compound & space group & case & functional & remark & result \\
\hline
β-phase Si₃N₄ (0001) surface with areal densities of 6.0 NH₂/nm² and 6.0 NH/nm² & - & band of the scissor of NH2 bonded to two Si (one mode per cell) at the reacting site after the step N-MoF5* + NH3 → N-MoF4(NH2)* + HF (earlier: MoF6 binds at N-H and loses F as HF; one surface proton had also moved), cell area 1.5 nm² & PBEsol & not checked against measurements; the product may have lower forms & integrated IR absorption intensity per cell, polarised along the surface normal 10 km/mol \\
SiH3Cl adsorbed on Si-terminated tetragonal MoSi2(112) precovered with 14.5 F per nm² & - & 1.24 nm² cell & rev-vdW-DF2 & the surface itself rearranges; the layer has a lower arrangement that the search missed; may include a further rebuilding of the surface & adsorbate net charge from Bader charge analysis 0.06 e; adsorption-induced work function change -0.33 eV; wavenumber of the stiffest harmonic adsorbate mode 2211 cm⁻¹ \\
pristine wurtzite ZnO(101̄0) & - & reaction Zn* + HfCl4(g) → [1 Hf in Zn's place, with 2 Cl adsorbed]* + ZnCl2(g) at a top Zn atom (originally bonded to 3 O), 1.34 nm² surface cell & r2SCAN+rVV10 & not checked against measurements & ΔE_rxn of the conversion -2.80 eV \\
IGZO (InGaZnO₄) & P2/m & (Fᵢ–Hᵢ) defect complex, Ga and Zn ordered in rows, charge 0, atom: Ga with 5 O at 1.90 to 2.08 Å and 1 F at 1.93 Å, 1.9 Å from the defect & r2SCAN ΔSCF & such values missed their lab check, which had only other elements & Ga 2p XPS chemical shift relative to the defect-free host -0.04 eV; initial-state term of ΔE_B(Ga 2p) (defective minus perfect crystal) -0.15 eV; final-state contribution to the Ga 2p core-level shift relative to the perfect crystal 0.11 eV \\
non-crystalline In–Ga–Zn oxide with [In]:[Ga]:[Zn] = 5:1:6 & - & Zn atom (bonded to 4 O at 1.97 to 2.05 Å) (the lower in coupling of 2 such), defect-free, melt-quenched sample 1 & LAK on r2SCAN geometries & such values missed their lab check; a learned potential made the glass & ⁶⁷Zn quadrupolar coupling constant C_Q -18.7 MHz \\
palladium (Pd) & Fm3̄m & diffusion of interstitial H, without tunneling correction & RPBE + harmonic transition-state theory on rescaled r2SCAN geometries and vibrations & the same calculation in r2SCAN missed its lab check on activation energies; run without spin, though r2SCAN would give the crystal moments & log₁₀[D(100 °C)/(m² s⁻¹)] -10.0; log₁₀[D(400 °C)/(m² s⁻¹)] -8.7; log₁₀[D(800 °C)/(m² s⁻¹)] -8.2; diffusion E_a (local Arrhenius slope, 400 °C) 0.19 eV; log₁₀[D₀/(m² s⁻¹)] at 400 °C -7.3 \\
Al₂O₃(0001) (α phase, clean surface) & - & Cl atom (in Cl3Ge; bonded to Ge, and to Al of the surface) of reacted GeCl4 (split into Cl3Ge (on Al and O) and Cl (on Al)), at a coverage of 0.73/nm² & HSE06 ΔSCF on r2SCAN+rVV10 geometries & its lab check passed, but had no case like this; other products may be lower & Cl 2p3/2 core ionization energy (relative to the vacuum level of the surface with no adsorbate, calibrated using one experimental peak) 205.75 eV \\
a-SiO₂ (4.1 OH/nm²) & - & Si atom (in C3H7ClSi; bonded to C and Cl, and to 2 O of the surface) of the adsorbed product of the step O-H* + O-Si(nPr)Cl2* → (O)2Si(nPr)Cl* + HCl (earlier: Si(nPr)Cl3 binds at O-H and loses Cl as HCl), at a coverage of 0.69/nm² & PBEsol ΔSCF on r2SCAN+rVV10 geometries & its lab check passed, but had no case like this; one small patch, and a learned potential made the glass; the surface is metastable, as it has a lower form; the product may have lower forms & Si 2p3/2 core ionization energy (relative to the vacuum level of the surface with no adsorbate, calibrated using one experimental peak) 108.32 eV; ΔE_B(Si 2p3/2) relative to the substrate line -0.27 eV \\
amorphous SrTiO3 & - & reaction Ti-O + H2O → Ti-OH + H-O of one molecule with one Ti-O bond, at one 1.96 Å bond picked for a low product, with the attacked Ti bonded to 5 O, and the leaving O to 2 Ti and 1 Sr at angles of 103° and 121° to the bond, in the product & r2SCAN+rVV10 & a learned potential made the glass; other bonds change too; the attacked bond doesn't fully break & Ti···O separation of the attacked centre and the leaving atom 2.13 Å; d(Ti–O) between the attacked atom and the O from the molecule 2.31 Å; O–H distance (O from the molecule, H the transferred atom) 3.27 Å; O(leaving)–H(transferred) distance 1.00 Å \\
bare Cu(100) & - & ordered monolayer of the phosphonic acid C4H11O3P (R-PO(OH)2 → RPO3H* + ½ H2, R = butyl), 3.94 molecules per nm², 1 per cell & optB88-vdW on rev-vdW-DF2 geometries & not checked against measurements; noisy by about 0.05 eV & work function of the unfunctionalized surface 4.82 eV \\
gaseous Al(dmae) & - & name: (2-dimethylaminoethoxo)aluminium & CCSD(T)//ωB97X-D3(BJ) & not checked against measurements & vertical IE 7.21 eV; IP_ad 6.80 eV \\
Cu₂ScSi₂ & I4/mmm & - & LAK & not checked against measurements & combined area of the spin-up and spin-down Fermi surfaces 16.6 Å⁻²; Fermi velocity averaged over the Fermi surface 7.87 ×10⁵ m/s; density of states at the Fermi level 0.197 states/(eV atom) \\
amorphous In-Zn oxide (In:Zn = 1:3) & - & O atom (bonded to 1 In and 3 Zn; 2.77 Å from the defect) at an O vacancy holding one H (charge -1; as H on metal; the missing O was bonded to 1 In and 3 Zn; nearest metals Zn at 1.5 Å, Zn at 1.7 Å, Zn at 1.8 Å, Zn at 2.6 Å and Zn at 2.9 Å) & HSE06 on r2SCAN geometries & such values missed their lab check; a learned potential made the glass; metals trap two of the electrons, and in HSE06 such forms are almost never as stable as charge +1 & C_Q(¹⁷O) 3.19 MHz \\
zincblende aluminum arsenide & F4̄3m & vacancy on the As sublattice, in the q = +3 charge state & HSE06 & a lower structure may have been missed; this charge state may not be the stable one & vacancy–Al distance (4 nearest Al atoms) 3.04 Å \\
titanium carbide (TiC) & Fm3̄m & B bound to the C vacancy, B adjacent to 6 Ti, counting the cost of creating the vacancy, α-rhombohedral boron as B source, pure C as sink for the removed atom & r2SCAN & not checked against measurements & solution energy without ZPE correction 1.33 eV \\
gas-phase reaction AsMe2(OH) → AsMe2 + OH & - & - & a collision-limit estimate on ωB97M-V//PBE0-D3(BJ) & not checked against measurements & log10 of an upper bound on the high-pressure rate constant in s⁻¹ at 200 °C -20.8; log10 of an upper bound on the high-pressure rate constant in s⁻¹ at 300 °C -14.1; log10 of an upper bound on the high-pressure rate constant in s⁻¹ at 400 °C -9.4 \\
dimerized Si(100)-(2×1) slab bearing one OH per dimer along one side of the row and one H per dimer along the other & - & reaction O-H* + MoO2Cl2 → O-MoO2Cl* + HCl, 10 Pa gas pressure, 1.18 nm² cell & transition-state theory on optB88-vdW//r2SCAN+rVV10 & r2SCAN+rVV10 missed its lab check on sticking probabilities & log10 of the site-normalised net rate (s⁻¹) at 150 °C, parallel reactions not considered 2.4; log10 of the site-normalised net rate (s⁻¹) at 250 °C, parallel reactions not considered 1.7; log10 of the site-normalised net rate (s⁻¹) at 350 °C, parallel reactions not considered 1.3; log10 of the site-normalised net rate (s⁻¹) at 450 °C, parallel reactions not considered 1.0 \\
thermal ALD of Al3Ta on Al-terminated Al3Ta(110) from Ta(CH3O)5, then AlCl3, then H2 & - & doses: 10 Pa for 2 s then 100 Pa for 10 s then 100 Pa for 10 s, with 5 s purges & a mean-field microkinetic model on rev-vdW-DF2 (worse than guessing on published processes) & this model missed its lab check; the model has no sink for the precursor's carbon, so any that stays limits growth; saturation is unsure, as dense layers rebuild the surface; no growth of Al3Ta, with solid Ta2O5 favoured; that may be false, as this functional puts deposition too far uphill & net Al GPC at 400 °C 0.00 atoms/nm²; net Ta GPC at 400 °C 0.00 atoms/nm² \\
an O vacancy in amorphous Ga2O3 & - & mean over sites & HSE06 (relaxed in HSE06) & a learned potential made the glass; not checked against measurements & lowest one-hop vacancy diffusion barrier, q = +2 0.59 eV \\
pair of neutral Ti and Sr atoms in vacuum & - & lowest state identified, spin-unrestricted SCF & scalar-relativistic r2SCAN & spin-contaminated, so the true ground state's may differ & number of unpaired electrons (n_α − n_β) at r = 2.2 Å 4; number of unpaired electrons (n_α − n_β) at r = 2.4 Å 4; number of unpaired electrons (n_α − n_β) at r = 2.6 Å 4 \\
non-crystalline In–Ga–Zn oxide with [In]:[Ga]:[Zn] = 3:1:1 & - & O atom (bonded to 1 In and 2 Ga; 3.27 Å from the defect) at an O vacancy holding one H (charge -1; as H on metal; the missing O was bonded to 3 In and 1 Ga; nearest metals Ga at 1.4 Å, In at 2.0 Å, In at 2.5 Å, In at 3.6 Å and Ga at 3.9 Å) & r2SCAN & not checked against measurements; a learned potential made the glass; metals trap two of the electrons, and in HSE06 such forms are almost never as stable as charge +1; without the cell's charged background, about 0.2 eV higher per unit of positive charge; with the core hole its sign may differ & ΔE_B(O 1s, initial state) with respect to the pristine-film O average 0.27 eV; initial-state contribution to the O 1s binding energy shift, referenced to the same atom with no defect present -0.32 eV \\
non-crystalline In–Ga–Zn oxide with [In]:[Ga]:[Zn] = 1:4:1 & - & Ga atom (bonded to 5 O at 1.87 to 2.02 Å), defect-free, melt-quenched sample 2 & r2SCAN & such values missed their lab check; a learned potential made the glass & C_Q(⁷¹Ga) -16.7 MHz; electric field gradient asymmetry parameter 0.82 \\
iridium (Ir) & Fm3̄m & substrate-free layer, 1.16 nm thick, parallel to the (100) plane, slab of 6 atomic layers, ordered O adlayer (6.7 atoms/nm²) on the top surface, 300 K, transport along [001] & PBEsol + non-self-consistent spin-orbit coupling on rescaled r2SCAN geometries & not checked against measurements & ballistic Landauer conductance per width 17.2 G₀/nm; ballistic electrical conductance divided by cross-section area 1.16 ×10¹⁵ S/m²; conductance per unit cross section relative to bulk in the ballistic limit 0.594; bulk-normalized conductivity (CRTA, same τ as bulk) 0.338; ballistic conductance relative to the clean film along the same crystal direction 0.759 \\
monolayer BN on a polar monolayer of α-In2Se3-type Ga2Se3 & - & √7×√7 on √3×√3 cells, rotated by 11°, the polar layer strained to fit, the polar layer's dipole away from BN, which lies on its sixfold side & rev-vdW-DF2 & not checked against measurements & E_VBM − E_vac (top side) -5.996 eV; conduction band edge E_c relative to the vacuum level on the upper side -5.134 eV \\
the gas-phase reaction Sb(NEt2)3 + NH3 → Sb(NH2)(NEt2)2 + HNEt2 & - & - & r2SCAN-D4//PBE0-D3(BJ) & not checked against measurements; the barrier from the reactants' complex may be much higher & ΔH^‡ at 298 K for one step, referenced to isolated reactants 59.1 kJ mol⁻¹ \\
amorphous In-Zn oxide (In:Zn = 1:1) & - & O atom (bonded to 3 In; 2.88 Å from the defect) at interstitial H (charge -1; as H on metal; nearest metals Zn at 1.6 Å, In at 2.1 Å, In at 2.3 Å, Zn at 2.6 Å and Zn at 3.1 Å) & r2SCAN & such values missed their lab check; a learned potential made the glass; usually not the lowest form at this charge; includes a lasting rearrangement of the glass & C_Q(¹⁷O) 4.29 MHz; electric field gradient asymmetry parameter 0.48 \\
dissociation of adsorbed CH₃CH(CH₃)CH₃ into adsorbed CH₃CH(CH₂)CH₃ and an adsorbed H atom on Al-terminated γ-TiAl(110) & - & - & harmonic transition-state theory on RPBE//rev-vdW-DF2 & - & log₁₀ of the surface reaction probability per collision from the gas phase at 300 °C -19.2 \\
AlN(0001) slab with a mixed top termination of 75% Al–NH₂ and 25% Al–NH₃ & - & surface N atom (bonded to 4 Al; 2.5 Å below the surface's top heavy atom; one of 12 alike) & r2SCAN on r2SCAN+rVV10 geometries & the slab has an unscreened polarization field & atoms-in-molecules (AIM) charge on N in the ground state -2.40 e; Bader charge of N with the core hole (hole charge included) -1.76 e; range of initial-state N 1s core-level shifts among like atoms (max − min) 0.09 eV \\
polar orthorhombic Hf₀.₅Zr₀.₅O₂ whose cation sites are 3.12% Gd and 3.12% Sc, with 1.56% of the O sites vacant to compensate & - & zero stress, one Hf₁₅Zr₁₅GdScO₆₃ SQS supercell, coherent switching, oxygen moving across the cation planes, Pbcm pathway & HSE06 on r2SCAN+rVV10 geometries & not checked against measurements & energy barrier for polarization reversal 175.9 meV per formula unit \\
pair of neutral C and Hg atoms in vacuum & - & lowest electronic state found, relative to the separated-atom limit & scalar-relativistic Hartree-Fock & not checked against measurements & interaction energy ΔE_int at 0.2 Å 7570.0 eV; interaction energy ΔE_int at 0.25 Å 4688.3 eV; interaction energy ΔE_int at 0.3 Å 3076.8 eV; interaction energy ΔE_int at 0.35 Å 2079.8 eV; interaction energy ΔE_int at 0.4 Å 1452.0 eV; interaction energy ΔE_int at 0.45 Å 1046.9 eV \\
gas-phase reaction GeCl3(NEtMe) → GeHCl3 + MeN=CHMe & - & - & CCSD(T)//PBE0-D3(BJ) & not checked against measurements & one-step enthalpic barrier at 298 K 281.6 kJ mol⁻¹ \\
gas-phase reaction Si(CH3)3(N(C(CH3)(NCH3))(CH3)) → CH3NC(CH3)NCH2 + SiH(CH3)3 & - & - & CCSD(T)//PBE0-D3(BJ) & not checked against measurements & molar enthalpy of reaction at 298 K 173.0 kJ mol⁻¹ \\